r2SCAN+rVV10 run on Ta₈TeBr (No. 38) finished: magnetic moment = 0.00 μB/atom
optB86b-vdW run on SiH₃F (No. 36) finished: magnetic moment = 0.00 μB/atom
DFT (LDA) run on chalcopyrite LiAlTe₂ finished: magnetic moment = 0.00 μB/atom
r2SCAN+U run on Cs2CdFeO4 (I-4) finished: magnetic moment = 0.00 μB/atom
DFT (PBE) run on SrCeN₂ (No. 166) finished: magnetic moment = 0.00 μB/atom
DFT (r2SCAN) run on Sr7Co2O10 (Immm) finished: magnetic moment = 0.00 μB/atom
LAK run on K₃Li₃P₂ (No. 166) finished: magnetic moment = 0.00 μB/atom
r2SCAN+rVV10 run on LiBF₄ (No. 63) finished: magnetic moment = 0.00 μB/atom
DFT (r2SCAN) run on L11 CoPt finished: magnetic moment = 1.12 μB/atom [experimental value: CoPt (L1_0, P4/mmm): saturation moment per atom 0.95 μB (sample only partially ordered, neutron diffraction)]
DFT (PBE) run on SrBr2 (P-3m1) finished: magnetic moment = 0.00 μB/atom
r2SCAN+U run on AcFeO₃ (No. 74) finished: magnetic moment = 0.00 μB/atom
DFT (r2SCAN) run on Ag₄NiO₂F (No. 166) (remark: the magnetic order is undecided) finished: magnetic moment = 0.00 μB/atom
r2SCAN+U run on Co₁₁O₁₆ (No. 12) finished: magnetic moment = 0.56 μB/atom
DFT (r2SCAN) run on CsTaS3 (Cmc21) finished: magnetic moment = 0.00 μB/atom
r2SCAN+rVV10 run on Tl₂SeCl₂F₄ (No. 139) finished: magnetic moment = 0.00 μB/atom
DFT (PBE) run on Li2HfO3 (C2/c) finished: magnetic moment = 0.00 μB/atom